At the HSE06-D3(BJ)//r2SCAN+rVV10 level, the etch reaction LaF3(s) + 2 Hhfac(g) → LaF(hfac)2(g) + 2 HF(g) of LaF3(s) (space group P-3c1) (remark: only r2SCAN+rVV10 has a lab check's verdict) shows an energy change of the overall reaction per etched atom of 3.39 eV. At the ωB97M-V//r2SCAN+rVV10 level, the reaction Ga* + 3 F* + 2 HCOOH(g) → Ga vacancy + GaF(HCOO)2(g) + 2 HF(g) at a top Ga atom (originally bonded to 5 F) on GaF3(01-12) at its fivefold site (2.01 nm² cell) (remark: r2SCAN+rVV10 missed its lab check on which materials etch) shows an energy change of the overall reaction per etched atom of 3.99 eV. At the ωB97M-V//r2SCAN+rVV10 level, the etch reaction NiCl2(s) + 2 THF(g) → NiCl2(THF)2(g) of NiCl2(s) (space group R-3m) (remark: only r2SCAN+rVV10 has a lab check's verdict) shows an energy change of the overall reaction per etched atom of 0.56 eV. At the rev-vdW-DF2//r2SCAN+rVV10 level, the etch reaction ScF3(s) + HNMe2(g) → ScF2(NMe2)(g) + HF(g) of ScF3(s) (space group Pm-3m) (remark: only r2SCAN+rVV10 has a lab check's verdict) shows an energy change of the overall reaction per etched atom of 4.43 eV.